DFT results

According to r2SCAN, WNbTlO₆ in Imma, orthorhombic has a field gradient Vzz (W) of 11.5 ×10²¹ V/m² and a field gradient's asymmetry (W) of 0.43.
At the r2SCAN+rVV10 level, InAuLa₂Te₅ in Cmc2₁, orthorhombic shows a field gradient Vzz (In) of -4.33 ×10²¹ V/m², a field gradient's asymmetry (In) of 0.55, a quadrupole coupling size (In) of 80.9 MHz and a highest NQR line (In) of 13.2 MHz.
At the r2SCAN level, Al₄CuY₅ in P4/mmm, tetragonal shows a field gradient Vzz (Cu) of -0.56 ×10²¹ V/m², a field gradient's asymmetry (Cu) of 0.00, a quadrupole coupling size (Cu) of 2.96 MHz and a highest NQR line (Cu) of 1.48 MHz.
At the r2SCAN level, ordered TiGe₀.₅Si₁.₅ in Pmmn, orthorhombic shows a field gradient Vzz (Ge) of 12.1 ×10²¹ V/m², a field gradient's asymmetry (Ge) of 0.27, a quadrupole coupling size (Ge) of 57.2 MHz and a highest NQR line (Ge) of 9.47 MHz.
According to r2SCAN, Au₇CuCa₂ in P-4m2, tetragonal has a field gradient Vzz (Ca) of 2.66 ×10²¹ V/m², a field gradient's asymmetry (Ca) of 0.04, a quadrupole coupling size (Ca) of 2.62 MHz, a highest NQR line (Ca) of 0.562 MHz, a field gradient Vzz (Cu) of 2.38 ×10²¹ V/m² and a field gradient's asymmetry (Cu) of 0.00.
According to r2SCAN, LaCu5In7 in Imm2 has a field gradient Vzz (La) of 1.72 ×10²¹ V/m², a field gradient's asymmetry (La) of 0.24, a quadrupole coupling size (La) of 8.56 MHz and a highest NQR line (La) of 1.82 MHz.
At the r2SCAN level, In₄Sr₃Ba₂ in P-3m1, trigonal shows a field gradient Vzz (Ba) of -0.40 ×10²¹ V/m², a field gradient's asymmetry (Ba) of 0.00, a quadrupole coupling size (Ba) of 2.26 MHz and a highest NQR line (Ba) of 1.13 MHz.
At the r2SCAN+rVV10 level, La₃Te₂S₂ in C2/m, monoclinic shows a field gradient Vzz (Te) of 0.81 ×10²¹ V/m², a field gradient's asymmetry (Te) of 0.46, a field gradient Vzz (S) of -0.39 ×10²¹ V/m², a field gradient's asymmetry (S) of 0.97, a quadrupole coupling size (S) of 0.662 MHz and a highest NQR line (S) of 0.379 MHz.
At the r2SCAN level, Co₂CeGeN in Cmcm, orthorhombic shows a field gradient Vzz (Co) of -0.78 ×10²¹ V/m², a field gradient's asymmetry (Co) of 0.63, a quadrupole coupling size (Co) of 7.89 MHz, a highest NQR line (Co) of 1.62 MHz, a field gradient Vzz (Ge) of 2.81 ×10²¹ V/m² and a field gradient's asymmetry (Ge) of 0.17.
At the r2SCAN level, PaRb₂Si₃O₉ in P6₃/m, hexagonal shows a field gradient Vzz (Rb) of 5.77 ×10²¹ V/m², a field gradient's asymmetry (Rb) of 0.00, a quadrupole coupling size (Rb) of 18.6 MHz, a highest NQR line (Rb) of 9.31 MHz, a field gradient Vzz (Si) of 3.12 ×10²¹ V/m² and a field gradient's asymmetry (Si) of 0.92.
According to r2SCAN+rVV10, GeH₄ in P2₁2₁2₁, orthorhombic has a field gradient Vzz (Ge) of -0.44 ×10²¹ V/m², a field gradient's asymmetry (Ge) of 0.79, a quadrupole coupling size (Ge) of 2.07 MHz and a highest NQR line (Ge) of 0.326 MHz.
At the r2SCAN level, Ni₄CaAs₂ in R-3m, rhombohedral shows a field gradient Vzz (Ca) of -0.75 ×10²¹ V/m², a field gradient's asymmetry (Ca) of 0.00, a quadrupole coupling size (Ca) of 0.736 MHz, a highest NQR line (Ca) of 0.158 MHz, a field gradient Vzz (As) of -6.11 ×10²¹ V/m² and a field gradient's asymmetry (As) of 0.00.